{"compound": "rhombohedral TlMnF₆", "space_group": "R-3", "method": "r2SCAN", "magnetic moment per atom [μB/atom]": 0.48}